Simulation summary

formula	symmetry	case	method	remark	result
monoclinic hafnium oxide	P21/c	S_O-Sc_Hf pair, charge +3, on the O site with 3 Hf at 2.04 to 2.14 Å, atom: S with 2 O at 1.64 to 1.65 Å, 1 Sc at 2.48 Å and 4 Hf at 2.64 to 3.14 Å, part of the defect	HSE06 ΔSCF on r2SCAN geometries	such values missed their lab check, which had only other elements	S 2p binding energy minus that of sulfur substituting for oxygen in charge state 0 5.75 eV
beta-gallium oxide	C2/m	N_O-S_O pair, charge -1, on the O site with 4 Ga at 1.87 to 2.07 Å and the O site with 3 Ga at 1.84 to 1.94 Å, atom: S with 3 Ga at 2.16 to 2.31 Å, part of the defect	HSE06 ΔSCF on r2SCAN geometries	such values missed their lab check, which had only other elements	S 2p binding energy minus that of sulfur substituting for oxygen in charge state 0 -0.69 eV
boron nitride	F-43m	O_N-S_N pair, charge 0, atom: S with 4 B at 1.80 to 1.92 Å, part of the defect	r2SCAN ΔSCF	such values missed their lab check, which had only other elements	S 2p binding energy minus that of sulfur substituting for nitrogen in charge state +1 -0.82 eV; initial-state term of ΔE_B(S 2p) (reference: S on the N site, defect charge +1) -0.72 eV; final-state contribution to the S 2p core-level shift relative to S on the N site in charge state +1 -0.10 eV